Calculated properties

Ru2Pt2NiAl5 (P4mm), (110) surface, 6.5 Å film by DFT-r2SCAN (remark: doubtful: it includes the strain energy of another functional's geometry) -> surface energy per unit area 1.7 J m⁻²